Calculated properties

compound, space group, case, theory, remark, result
amorphous In-Ga-Zn oxide (In:Ga:Zn = 5:1:6), -, "In atom (bonded to 5 O at 2.10 to 2.35 Å), defect-free, quenched sample 7", r2SCAN with semicore states, "such values missed their lab check, which had only other elements; a learned potential made the glass", quadrupole coupling C_Q of ¹¹⁵In -238 MHz
bare w-ZnO(10-10), -, "ordered monolayer of the thiol C6H6S (R-SH → RS* + H*, R = phenyl, H* on a surface anion)", r2SCAN+rVV10 on rev-vdW-DF2 geometries, this kind of calculation missed its lab check, "packing density with the lowest energy per molecule (out of 2.39, 2.98 and 3.98) 2.39 molecules/nm²"
interstitially dissolved oxygen just under the stepped (10-15) face of ruthenium, -, "O coverage 14.8 atoms/nm² (15 per cell), most weakly bound atom at its most stable subsurface site within 2.15 Å of the surface, the rest staying adsorbed", rev-vdW-DF2, -, "largest displacement of a host atom (in the cell, from all its O atoms together) 1.14 Å; strain energy of the host lattice (in the cell, from all its O atoms together) 4.27 eV"
the gas-phase protolysis GeH2Cl2 + H2 → GeH3Cl + HCl, -, -, PW6B95-D3(BJ)//ωB97X-D3(BJ), -, reaction enthalpy at 298 K 60.2 kJ/mol
surface reaction NbF₅* → NbF₄* + F* on silicon-terminated NbSi₂(10-12) precovered with 6.5 CH₃/nm², -, supercell area of 1.53 nm², harmonic transition-state theory on rev-vdW-DF2, "this method missed its lab check on clean surfaces' barriers; the surface itself rearranges; an adsorbed state may be short-lived; the layer rearranges into a higher form than its reference, and a lower one may exist; may include a further rebuilding of the surface; only an estimate, as no saddle converged; may be too fast, as any rise to the separated fragments isn't counted", log10 of the forward rate constant in s⁻¹ (200 °C) -1.6; log10 of the forward rate constant in s⁻¹ (300 °C) 0.3; log10 of the forward rate constant in s⁻¹ (400 °C) 1.7
reaction SiF₃(CH₂CH₃) + HF → CH₃(CH₃) + SiF₄ in aqueous solution, -, "1 mol dm⁻³ in pure water, undissociated forms, no explicit solvent", DLPNO-CCSD(T)/CBS//B3LYP-D4 plus ωB97M-V/SMD solvation, checked against only a few measurements; the continuum hydrates HF too weakly, Gibbs energy of reaction at 25 °C -107.6 kJ/mol
gas-phase dissociative electron attachment e⁻ + NbCl4(OSiMe3) → NbCl4⁻ + OSiMe3, -, -, r2SCAN-D4//ωB97X-D3(BJ), not checked against measurements, thermochemical threshold energy at 0 K 1.64 eV
amorphous indium gallium zinc oxide with an atomic ratio of In:Ga:Zn = 1:4:1, -, "Ga atom (neighbours O at 1.87, 1.88, 1.94 and 2.22 Å; H at 1.73 Å; nearest metal Zn at 2.99 Å; 1.73 Å from the defect) at an O vacancy holding two H (charge +2; as one H on metal and a hydroxyl; the missing O was bonded to 1 In, 1 Ga and 1 Zn; nearest metals Ga at 2.0 Å, In at 2.2 Å, Zn at 2.2 Å, Ga at 3.2 Å and Ga at 3.8 Å)", DFT-r2SCAN, "not checked against measurements; a learned potential made the glass; without the cell's charged background, about 0.2 eV higher per unit of positive charge; with the core hole its sign may differ", initial-state Ga 1s binding-energy shift (relative to its element's mean in the defect-free film) 0.67 eV; initial-state Ga 1s binding-energy shift (relative to the same atom without the defect) 0.61 eV
single Cu atom adsorbed at the B step edge (triangular microfacet) of Pd(111), -, -, transition-state theory on PBEsol, the same calculation in r2SCAN+rVV10 missed its lab check on barriers; the program warned about an electronic state, rate per path of descending the step by a hop (25 °C) 69 s⁻¹; rate per path of descending the step by a hop (100 °C) 9000 s⁻¹; rate per path of descending the step by a hop (250 °C) 2.3e+06 s⁻¹; rate per path of descending the step by a hop (400 °C) 5.1e+07 s⁻¹
TiC, Fm-3m, "Hf impurity, rich limits from the elemental reference phases or the onset of spontaneous vacancy formation, neglecting secondary compound phases", PBEsol on r2SCAN geometries, the same calculation in r2SCAN missed its lab check; this route is in doubt, "equilibrium activation energy of diffusion by Ti vacancies, from its most stable site (Ti-rich) 10.83 eV; equilibrium activation energy of diffusion by Ti vacancies, from its most stable site (C-rich) 10.16 eV"
monoclinic ZrO₂, -, "molybdenum atom occupying a zirconium lattice site (Mo_{Zr}), charge +1, spin 1/2, about C1 symmetry, nucleus: Zr with 7 O at 2.05 to 2.27 Å, 3.43 Å from the atom with the most spin", DFT-HSE06, hardly checked against measurements for such a metal; the isotropic part lacks core polarization, axial ⁹¹Zr hyperfine coupling b (A∥ = a + 2b) -1.32 MHz
hydroxylated α-Al₂O₃(0001) surface with 15.3 bridging OH groups per nm², -, "band of the Al-O stretch of OH bonded to two Al (mixed with the symmetric Mo-F stretch of F bonded to Mo; 3 modes per cell) at the reacting site after the step O-H* + MoF6 → O-MoF5* + HF, 1.4 nm² surface cell", rev-vdW-DF2, "such values missed their lab check in r2SCAN+rVV10; the product may have lower forms; less sure, as it couples to atoms that were held", harmonic wavenumber (intensity-weighted mean) 680 cm-1